Computed values

We ran r2SCAN+rVV10 on In6As2Se5S (space group No. 25) and found that its density is 5.20 g/cm³, its energy above competing phases is 28 meV/atom and its cohesive energy is 3.32 eV/atom.

When FeB-type YPt(2 1 0) is calculated with r2SCAN, the surface energy is 1.15 J/m².

We ran r2SCAN on AgTeO3 (space group P21/m) and found that its bulk modulus is 82 GPa.

When ZrAu2 (space group No. 139) is calculated with r2SCAN (remark: the magnetic order is undecided), the magnetic moment is 0.00 μB per atom.

When MgHf3N4 (space group No. 194) is calculated with r2SCAN, the density is 11.22 g/cm³, the energy above competing phases is 19 meV/atom, the cohesive energy is 6.80 eV/atom and the states at Fermi level is 0.09 per eV per atom.

When La2RuN3(0 0 1) (space group No. 71) is calculated with r2SCAN, the surface energy is 1.07 J/m².

When Li3La8CuNb4O24 (space group P-1) is calculated with HSE06, the calculated band gap is 2.32 eV.

When Ag3Po2 (space group No. 51) is calculated with r2SCAN, the shear modulus is 10 GPa and the Young's modulus is 28 GPa.

When a boron atom occupying a carbon lattice site (BC) in chair graphane (CH) is calculated with the study of a defect (r2SCAN+rVV10, against HSE06's band edges), the defect's formation energy in mid-gap, under the growth that favours it is 1.66 eV.

When YScAl (space group No. 194) is calculated with r2SCAN, the shear modulus is 46 GPa and the Young's modulus is 111 GPa.

When NaAl3 (space group No. 63) is calculated with r2SCAN, the density is 2.12 g/cm³, the cohesive energy is 2.90 eV/atom and the states at Fermi level is 0.322 per eV per atom.

We ran r2SCAN on RhAl (space group Pm-3m) (no spin) and found that its volume is 13.5 Å³ per atom.